formula; case; theory; remark; principal ⁸⁹Y hyperfine value (smallest in size) [MHz]; principal ⁸⁹Y hyperfine value (middle in size) [MHz]; principal ⁸⁹Y hyperfine value (largest in size) [MHz]
wurtzite AlN; Y_Al–Be_Al, charge 0, spin 1/2, about C1 symmetry, nucleus: Y with 5 N at 2.13 to 2.87 Å, part of the defect, 2.19 Å from the atom with the most spin; HSE; the isotropic part lacks core polarization; -27.6; -28.0; -64.2